{"formula": "surface product of (t-BuN)2Mo(NMe2)2 + O-H* → O-Mo(N-t-Bu)2(NMe2)* + NHMe2 on a-HfO2 with 6.7 OH sites per square nanometer", "case": "H2 adsorbed, 2.39 nm² cell", "xc": "transition-state theory on r2SCAN+rVV10", "remark": "not checked against measurements; one patch of a glass that a learned potential made; the reference surface relaxed to a lower form", "lg(A/s⁻¹) for desorption of the undissociated molecule, T = 250 °C": 12.7, "log10 of the molecular desorption rate constant in s⁻¹ at 150 °C": 12.9, "log10 of the molecular desorption rate constant in s⁻¹ at 250 °C": 12.8, "log10 of the molecular desorption rate constant in s⁻¹ at 350 °C": 12.8, "log10 of the molecular desorption rate constant in s⁻¹ at 450 °C": 12.8}